First-principles data

CsYIn2I4Br2 (P1) (+1% uniaxial strain along [001]) was studied in DFT (PBEsol), where its length of lattice vector a equals 8.279 Å, its b-axis length equals 8.286 Å, its c-axis length equals 8.740 Å, its density equals 4.176 g/cm³, its mean nearest-neighbour (NN) spacing equals 3.038 Å and its shortest bond length from In to its first coordination sphere equals 3.230 Å.
trigonal Mg2ZnP2 (P3m1, No. 156) was studied in DFT (r2SCAN), where its length of lattice vector a equals 4.010 Å, its c-axis length equals 6.543 Å, its density equals 3.207 g/cm³ and its mean nearest-neighbour (NN) spacing equals 2.515 Å.